According to HISS, a two-dimensional (2D) nanosheet of SnHgSe₂ (tin mercury selenide) (two layers, turned 180°, Se over Sn) (remark: doubtful) has an E_vac − E_VBM of 4.4 eV.
At the r²SCAN level, YAsTe in Pnma shows an E_form of -1.3 eV atom⁻¹.
At the r²SCAN level, PbSiGe6C2 in Imm2 (1 + 1 superlattice) shows an average distance from Pb to its 4 nearest neighbors of 2.965 angstrom.
At the r²SCAN level, Ta₈MnFeP₂ (tantalum manganese iron phosphide) in P422 (1 + 1 superlattice) shows a density of states N(E) averaged over approximately EF ± 0.4 eV of 0.716 states/eV per atom, a spin polarization P close to the Fermi level of -3.88 % and a maximum local spin moment of 1.623 μB.
According to HSE06, Zn₂C (zinc carbide) in Fm3̄m has a volume of 12 Å³/atom.
At the PET-OMat-S (machine-learned potential) level, CoGe₂MoNiPd in P4mm (2 + 2 superlattice) shows an E_form of -0.2 eV atom⁻¹.
According to HSE06, GeNb₆Sb in P4̄m2 (2 + 2 superlattice) has a volume of 18 Å³/atom.
According to r²SCAN, ordered TiTa₀.₅Nb₀.₅ in P2₁/m (2 + 2 superlattice) has a theoretical density of 8.728 g/cm3, a mean nearest-neighbor separation of 2.796 angstrom, a lattice constant a of 8.904 angstrom, a length of lattice vector b of 3.357 angstrom, a lattice parameter c of 9.411 angstrom and a conventional-cell β of 90.10 °.